formula  space group  system  theory  remark  result
AgAu7  Fm-3m, #225  neutral Au vacancy (next to 12 Au), 32-site supercell  r2SCAN+D3(BJ)  doubtful  density of states within about 0.4 eV of the Fermi level 0.263 states/eV per atom
(100)-oriented BaAl4 surface  I4/mmm, #139  13.6 Å thick  DFT-PBE  -  density of states within about 0.2 eV of the Fermi level 0.364 states/eV per atom